DFT results

K3LaCe2S6 (space group C2/m); HSE06; calculated VBM–CBM gap 3.0 eV
NaIn3S5 (space group Pbam); r²SCAN; elastic constant C11 95.6 GPa; elastic constant C12 41.9 GPa; elastic constant C13 30.6 GPa; elastic constant C22 83.4 GPa; elastic constant C23 36.3 GPa; elastic constant C33 122 GPa
Fe2P-type barium iodide; r2SCAN+rVV10; ratio of bulk to shear moduli (K/G) 2.30; longitudinal sound velocity 2.82 km s⁻¹; transverse wave speed c_T 1.48 km s⁻¹; mean acoustic wave velocity 1.65 km s⁻¹; θ_Debye 142 K; minimum lattice thermal conductivity 0.27 W m-1 K-1
Sr2PtTeO6 (space group C2/m); r2SCAN + spin-orbit coupling; r2SCAN band gap with spin-orbit coupling 2.00 eV
La2MnAlO6 (space group P4/mmm); r2SCAN+U; ħω_p 1.89 eV; square root of the mean-square Fermi velocity 4.45 ×10⁵ m/s; interconnect figure of merit ρλ 69.8 ×10⁻¹⁶ Ω m²; plasma frequency along the direction where it is lowest 0.01 eV; maximum plasma frequency 2.31 eV; product of resistivity and electron mean free path along the most favourable axis 46.5 ×10⁻¹⁶ Ω m²
LaAg2Zn4 (space group I4/mmm); r²SCAN; optical dielectric constant (real part, 633 nm) -5.4; imaginary part of the dielectric function at 633 nm 28
LiAgRhF6 (space group P-31c); r²SCAN; T_C 172 K; T_ord (mean field) 257 K; Curie–Weiss temperature 251 K; magnon bandwidth 599 meV
YCo3 (space group Cmcm); r²SCAN; product of resistivity and electron mean free path along the least favourable axis 32.2 ×10⁻¹⁶ Ω m²; degree of spin polarization of the current 67 %